First-principles data

## Mg7 S5 Se2 (R-3m, #166), -1.6% isotropic strain within the (0001) plane
DFT (r2SCAN) results
computed band gap: 2.53 eV

## Se5 V2 (Pmmn, #59)
r2SCAN+D3(BJ) results
volume: 28.3 Å³ per atom

## Ni4Cu3Zn (I4/mmm), -2.4% biaxial strain in the (100) plane, other dimensions held
DFT-PBEsol results
remark: doubtful: the average over energy may be far from the value at the Fermi level itself, and can even change the other way
DOS within ~0.2 eV of EF: 1.088 states/eV per atom

## Al4 As2 Ga1 Sb3 (I-4m2, #119), -1.5% biaxial (001) strain at constant perpendicular cell length
AK13 results
CBM effective mass: 0.27 m0

## Cd4 S1 Se2 Te1 (I-42m, #121)
LAK results
computed band gap: 1.37 eV

## D03 trimanganese silicide, +1% axial strain in the [111] direction
DFT (LDA) results
DOS within ~0.2 eV of EF: 1.219 states/eV per atom
Fermi velocity averaged over the Fermi surface: 1.717 10⁵ m/s
electron spin polarization in an energy window around EF: 46.35 %
highest spin magnetic moment among all atomic sites: 1.641 Bohr magnetons
elastic strain energy: 1.122 meV/atom
σ (uniaxial, tension positive): 3.503 GPa
experimental value: unstrained Mn3Si (D0_3, Fm-3m): ordered moment 0.19 μB (for Mn, 4.2 K, B/D sites)

## Mg2 N4 Si1 Sn1 (I-4, #82), -3% isotropic strain within the (001) plane
DFT-PBEsol results
volume: 11.9 Å³ per atom

## Ag5 Ta1 Zn4 (P4/mmm, #123)
PET-OMat-S (machine-learned potential) results
volume: 16.5 Å³ per atom

## Ga1 Nb4 Te8 (F-43m, #216)
DFT (r2SCAN) results
DOS within ~0.4 eV of EF: 0.601 states/eV per atom

## Ag4 Si3 Sr2 (I-4m2, #119)
DFT (LDA) results
remark: doubtful: it includes the strain energy of another functional's geometry
heat of formation: -0.30 eV atom⁻¹

## Fe2 Mg1 O9 Sr3 (P-3m1, #164), -1.5% isotropic strain within the (0001) plane
SOGGA11 results
net spin moment: 0.00 μ_B/atom

## WTiMo2S8 (Imm2), +0.8% uniaxial strain along [001]
r2SCAN+D3(BJ) results
computed band gap: 0.00 eV

## Ga3 Pd2 Rh1 Y3 (P-62m, #189)
OFR2 results
remark: doubtful: it includes the strain energy of another functional's geometry
heat of formation: -0.89 eV atom⁻¹

## Hf2 S6 Se4 Sn3 (P3m1, #156), under an applied pressure of 3 GPa
HSE06+D3 results
computed band gap: 1.29 eV

## HgSnF6 (R-3), on the lattice of HgVF6
DFT-PBEsol results
computed band gap: 2.56 eV

## Ag3 Ba2 Ni1 Si2 (P3m1, #156)
optB86b-vdW results
DOS within ~0.2 eV of EF: 0.453 states/eV per atom

## Al2 N5 Sc2 Y1 (R3m, #160)
DFT (r2SCAN) results
CBM effective mass: 0.33 m0

## Hg1 Pb1 Se2 (Amm2, #38), under an applied pressure of 4 GPa
DFT (LDA) results
DOS within ~0.2 eV of EF: 0.312 states/eV per atom
Fermi velocity averaged over the Fermi surface: 4.655 10⁵ m/s

## CuCo2Sn2 (Pmma)
DFT (LDA) results
net spin moment: 0.04 μ_B/atom

## Cs2UO4 (I4/mmm), +1.5% biaxial strain in the (001) plane
r2SCAN+D3(BJ) results
elastic strain energy: 4.301 meV/atom
mean in-plane stress σ∥ (positive = tensile): 2.181 GPa

## S7 Sn1 Y4 (P-3m1, #164)
rev-vdW-DF2 results
volume: 25.0 Å³ per atom

## TiMnFePt (F-43m)
DFT-PBEsol results
DOS within ~0.2 eV of EF: 0.475 states/eV per atom
Fermi velocity averaged over the Fermi surface: 2.978 10⁵ m/s
electron spin polarization in an energy window around EF: 42.06 %
VRH shear modulus G: 59.36 GPa
Young's modulus (Voigt–Reuss–Hill average): 161.9 GPa
C11: 238.4 GPa

## SnO (tin monoxide) (Pmn2_1, #31), shear strain of +4.5% between the [100] and [001] directions
B3PW91 results
computed minimum vertical band gap: 3.228 eV
experimental value: unstrained SnO (P4/nmm): smallest direct gap 2.27 eV

## RbLi2AsCl6 (R-3)
DFT-PBEsol results
remark: without LO-TO splitting
top zone-centre optical mode: 338 1/cm

## Br2 Ge1 La2 (P-3m1, #164)
HSE06+D3 results
CBM effective mass: 0.35 m0

## Ba2RuHgN (P4/mmm)
GAM results
heat of formation: -0.06 eV atom⁻¹

## S2 Se2 Sn1 Zr1 (C2/m, #12)
r2SCAN+D3(BJ) results
heat of formation: -1.03 eV atom⁻¹

## O1 P2 Ti6 (C2/m, #12)
hybrid DFT (HSE06) results
volume: 13.6 Å³ per atom

## As1 Ba1 Ca1 H1 (P6_3mc, #186), in the BaCaPH lattice
evGW0@PBEsol results
computed minimum vertical band gap: 2.719 eV

## Ba2 Rh2 Zn1 (R-3m, #166), +1.6% isotropic strain within the (10-10) plane
mBEEF results
volume: 34.4 Å³ per atom

## rhombohedral lanthanum ferrite (R-3c, #167)
hybrid DFT (HSE06) results
net spin moment: 1.00 μ_B/atom
experimental value: LaFeO3 (orthorhombic perovskite, Pnma): saturation moment per atom 0.0088 μB (single crystal, in a saturating field, weak ferromagnetic moment of canted antiferromagnet, bulk)

## Sr2Pd2TeSeO12 (C2)
DFT (LDA) results
harmonic average of the effective mass of holes over crystal directions: 3.578 m0